According to PBE0-D3(BJ)/SMD//B3LYP-D4, the aqueous cleavage of the Nb-O bond of NbO(OH)2-ONbO(OH)2 (a cluster model of Nb2O5) by HCl (3 further explicit waters, etchant at 1 mol/L, its parts already together, a path on which the metal first binds the new group) (remark: this method missed its lab check; the change with temperature is unreliable; the metal has fewer neighbors than in many solids, so may react far more easily than its film; the metal may hold too few waters; ωB97M-V's barriers on metals are below measured ones; forms with a further bridge, which can be much lower, were left out) has a log10 of the Eyring rate per bond in s⁻¹ (80 °C, 1 mol/L of preassociated etchant) of 7.9.
According to harmonic transition-state theory on rev-vdW-DF2, the reaction MoCp(CO)2(NO)* → MoCp(CO)(NO)* + CO* on Mo(321) precovered with 6.6 CO per nm² (A = 1.67 nm²) (remark: this method missed its lab check on clean surfaces' barriers; the saddle has no imaginary mode on a rigid slab; may be too fast, as any rise to the separated fragments isn't counted) has a log10 of the forward rate constant in s⁻¹ (200 °C) of 8.7, a log10 of the forward rate constant in s⁻¹ (300 °C) of 9.5, a log10 of the forward rate constant in s⁻¹ (400 °C) of 10.0 and a log10 of the reaction probability per collision from the gas (300 °C, if the layer doesn't block it) of 0.0.
At the HSE06//r2SCAN+rVV10 level, adatom–rest-atom Si(111)(2×2) dosed from the pristine state to 2.0 adsorbed HF per nm² (cell area 1.53 nm²) (remark: a rebuilt layer, which a real surface needn't reach; r2SCAN+rVV10 missed its lab check on level shifts) shows a shift of the vacuum level from the unmodified surface (against the potential deep in the slab) of 0.34 eV.
At the RPBE//r2SCAN+rVV10 level, the reaction O-H* + AlH3(NMe3) → O-AlH2(NMe3)* + H2 (first ligand exchange) on hydroxylated α-Al₂O₃(0001) surface with 15.3 nm⁻² of bridging OH (simulation cell of area 1.37 nm²) (remark: not checked against measurements) shows an adsorption energy before reaction (negative if bound) of -0.22 eV, a reaction energy (from the separated reactants to the separated products) of -0.45 eV, a reaction energy (from the separated reactants to the separated products, at the best site found) of -0.70 eV, a reaction energy (from the separated reactants to the adsorbed products, before desorption) of -0.42 eV and a desorption energy of the gaseous product of -0.03 eV.
According to r2SCAN+rVV10, the band of the bend of OH bonded to Ru and Si (one mode per cell) at the reacting site after the step O-Ru(C5H5)* + H2O → O-Ru(OH)* + CpH (earlier: RuCp2 binds at O-H and loses Cp as CpH) on α-cristobalite SiO2(101) with 4.9 single silanols per nm² (1.6 nm² cell) (remark: not checked against measurements; the product may have lower forms) has an infrared intensity (per cell, field normal to the surface) of 30 km/mol.
According to TASK, interstitial O near the SiO₂/Al₀.₂₅Ga₀.₇₅N interfaces on both polar faces (2.4 Å into the Al0.25Ga0.75N from interface 2, the N face, (000-1), of Al0.25Ga0.75N against SiO2, bonded to 2 Al + 2 Ga at charge +2, bonded to 2 Al + 1 Ga at charge -2) (remark: one site in one model; a metastable level in HSE06; the same calculation in HSE06 missed its lab check) has a transition level above valence band of Al0.25Ga0.75N (0/-1) of 2.28 eV.
According to r2SCAN, an O atom (bonded to 4 Zn; 3.53 Å from the defect) at an O vacancy (charge +2; the missing O was bonded to 4 Zn; nearest metals Zn at 1.9 Å, Zn at 2.0 Å, Zn at 2.1 Å, Zn at 2.9 Å and Zn at 3.3 Å) in amorphous In-Zn mixed oxide with a molar In-to-Zn ratio of 1:5 (remark: such values missed their lab check; a learned potential made the glass) has a quadrupole coupling C_Q of ¹⁷O of -2.60 MHz and a field-gradient asymmetry η of 0.40.
At the rev-vdW-DF2 level, SiH₂I₂ on Si-terminated CoSi₂(111) with a preadsorbed CH₂CHCH₂ density of 6.3 × 10¹⁴ cm⁻² (A = 1.12 nm²) (remark: this method missed its lab check on clean surfaces; the surface itself rearranges; the search may have missed a lower arrangement of the layer) shows an adsorption energy (negative if bound) of -0.48 eV and a change in adsorption energy from the clean surface (positive if weaker) of 0.05 eV.
According to B2GP-PLYP-D3(BJ)//ωB97X-D3(BJ), the gas-phase dissociative electron attachment e⁻ + VH(NHMe)3 → V(NHMe)3⁻ + H (remark: not checked against measurements) has a thermochemical threshold energy at 0 K of 2.21 eV.
At the HISS level, interstitial O near the interface of amorphous HfO2 on amorphous SiO2 (1.3 Å into the amorphous HfO2 from interface 1, bonded to 3 Hf at charge +1, bonded to 1 Hf + 1 Si at charge -2) (remark: one site in one model; a metastable level in HSE06; includes a wider rearrangement of the stack; not converged with the cell's size; its depth differs with its charge; the same calculation in HSE06 missed its lab check) shows a transition level above valence band of amorphous HfO2 (-1/-2) of 1.43 eV.
At the r2SCAN level, O-doped cubic BN (F-43m) with 3.12% of the N sites substituted (2.7×10²¹ cm⁻³) (periodic neutral impurities, r2SCAN lattice of the undoped host) (remark: the same calculation in HSE06 missed its lab check) shows a change from spin-orbit coupling in the optical effective mass (undoped host with as many electrons in rigid bands) of 0.0 %.
According to r2SCAN on r2SCAN+rVV10 geometries, a C atom (in C9H16HfN2; bonded to 3 H and N; one of 3 alike) of the adsorbed product of the step O-Hf(C5H5)(NMe2)2* + O → O-Hf(C5H5)(NMe2)(NMeCH2)* + OH (earlier: HfCp(NMe2)3 binds at O-H and loses NMe2 as HNMe2) on hydroxylated (1̄11) face of monoclinic-phase HfO₂ bearing 2.3 terminal and 2.3 bridging OH groups per square nanometer (at a coverage of 0.76/nm²) (remark: the product may have lower forms) has a Bader charge of C (ground state) of 0.29 e, a Bader charge of C (with the core hole, counting its charge) of -0.79 e, an adsorbate's gain of Bader electrons with the core hole (which overstates the charge transfer) of 0.15 and a range of the initial-state C 1s shifts over the like atoms (highest less lowest) of 0.11 eV.
According to DD-PBE0 on HSE06 geometries, the aluminum-gallium pair (Al_Ge–Ga_Ge) in argutite (GeO₂) (charge -1, spin 1/2, about Cs symmetry, nucleus: Al with 6 O at 1.84 to 1.98 Å, part of the defect, 1.98 Å from the atom with the most spin) (remark: the isotropic part lacks core polarization) has an isotropic ²⁷Al hyperfine coupling a of -13.7 MHz and an axial ²⁷Al hyperfine coupling b (A∥ = a + 2b) of 1.02 MHz.
At the ωB97M-V//r2SCAN+rVV10 level, the etch reaction 1/2 Y2O3(s) + 3 HCl(g) + DME(g) → YCl3(DME)(g) + 1.5 H2O(g) (DME = 1,2-dimethoxyethane) of bulk Y2O3 (Ia-3) (remark: only r2SCAN+rVV10 has a lab check's verdict) shows an overall reaction energy per atom removed of -0.85 eV.
At the r2SCAN+rVV10 level, one triplet O2 molecule in Ta₂O₅ glass (static structure, most stable location in one simulation box, center-to-nearest-atom distance in undisturbed glass: 2.51 Å, shortest O···O contact: 2.62 Å) (remark: a learned potential made the glass; the search can miss sites where the gas takes an electron or reacts) shows a harmonic wavenumber of the guest with the glass held still (highest mode) of 1620 cm-1, a harmonic wavenumber of the guest with the glass held still (2nd highest mode) of 240 cm-1, a harmonic wavenumber of the guest with the glass held still (3rd highest mode) of 190 cm-1, a harmonic wavenumber of the guest with the glass held still (4th highest mode) of 140 cm-1, a harmonic wavenumber of the guest with the glass held still (5th highest mode) of 120 cm-1 and a harmonic wavenumber of the guest with the glass held still (6th highest mode) of 70 cm-1.
According to r2SCAN, an In atom (bonded to 5 O at 2.07 to 2.18 Å) in amorphous In-Ga-Zn oxide (In:Ga:Zn = 3:1:1) (defect-free, quenched sample 6) (remark: such values missed their lab check, which had only other elements; a learned potential made the glass) has a quadrupole coupling C_Q of ¹¹⁵In of 114 MHz and a field-gradient asymmetry η of 0.48.
According to HSE06 on r2SCAN geometries, oxygen-doped P6₃mc InN with 2.78% substitution on the nitrogen sublattice (8.9×10²⁰ dopant atoms/cm³) (regularly spaced neutral dopants, constrained to the pristine r2SCAN cell, no SO coupling) (remark: not checked against measurements) has a Fermi level above the conduction band edge (undoped host with as many electrons in jellium) of 1.596 eV.
According to dielectric-dependent range-separated hybrid r2SCAN, silicon substituting for tin in a free-standing black-phosphorus-like puckered SnS monolayer (remark: the same atoms are lower as another defect; such values missed their lab check) has a transition level above valence band (+2/+1) of 0.50 eV, a transition level below conduction band (+2/+1) of 2.59 eV, a transition level relative to the vacuum level (+2/+1) of -5.18 eV, a transition level above valence band (+1/0) of 1.10 eV, a transition level below conduction band (+1/0) of 1.98 eV and a transition level relative to the vacuum level (+1/0) of -4.57 eV.
At the rev-vdW-DF2 level, Pt(PF3) adsorbed on Pt(111) shows a shortest bond from adsorbate Pt to surface Pt of 2.59 Å, a Pt-P bond length within the adsorbate of 2.15 Å and a F-P bond length within the adsorbate of 1.57 Å.
At the PBEsol ΔSCF on r2SCAN+rVV10 geometries level, a surface Ta atom (bonded to 5 N, and to 2 C of the adsorbate; 0.6 Å below the adsorbate-free surface's top heavy atom) beside intact adsorbed thiophene on bare cubic TaN(100), distorted (coverage 0.65 per nm²) (remark: its lab check passed, but had no case like this; the thin slab distorts; the surface is metastable, as it has a lower form; the slab is probably too thin, so it may be 0.4 eV off; its calibration, in a metal, may not carry over) shows a core-level Ta 4f7/2 binding energy (from the Fermi level, calibrated to one measured line) of 23.77 eV.
At the ωB97M-V/SMD//B3LYP-D4 level, the second transition state of F⁻ attack on the SiO₂ model cluster Si(OSiH₃)F₂-OSiH₃ in aqueous solution (Si–O cleavage pathway) (2 further explicit waters, etchant at 1 mol/L, associative path; at this point: Si-O forms) shows a Si-O Wiberg bond order (bond to the leaving group) of 0.60, an intrinsic atomic orbital charge on the central Si of 1.97 e, an intrinsic atomic orbital charge on the leaving O of -1.01 e and a Si-O Wiberg bond order (forming bond) of 0.10.
At the RPBE//r2SCAN+rVV10 level, the reaction S(g) → S(surface) on initially bare W(110), after adsorbing 4.7 S per nm² (0.85 nm² cell) (remark: r2SCAN+rVV10 missed its lab check) shows a mean reaction energy (from zero up to this coverage) of -5.68 eV.
According to HSE06, F on O's site next to Y on Zr's site in HfZrO4 (Pc) (an ordered alloy, in its lowest form at each charge) (remark: not checked against measurements) has a lowest principal value of the elastic dipole (positive if it expands the crystal) (charge 0) of 5.7 eV, a middle principal value of the elastic dipole (positive if it expands the crystal) (charge 0) of 8.1 eV and a highest principal value of the elastic dipole (positive if it expands the crystal) (charge 0) of 12.0 eV.
According to r2SCAN, an O atom (bonded to 3 Ga at 1.84 to 1.96 Å) in amorphous Ga2O3 (defect-free, quenched sample 8) (remark: such values missed their lab check; a learned potential made the glass) has a quadrupole coupling C_Q of ¹⁷O of 3.03 MHz and a field-gradient asymmetry η of 0.45.